First-principles data

We ran DFT-PBEsol on the (10-10) surface of Sc4RhPt2Zn (R-3m) (6.6 Å film) and found that its computed energy band gap is 0.00 eV.
We ran M08-HX on B8P2As2BiSb3 (Pm, no. 6) and found that its computed energy band gap is 2.92 eV.
When a (001) thin film of MgAs2 (roughly 8 Å in thickness, outermost As sites occupied by Sb) is calculated with HISS, the computed energy band gap is 1.73 eV.
We ran DFT-HSE06 on IrFeVTa5 (Pmm2, no. 25) and found that its computed energy band gap is 0.00 eV.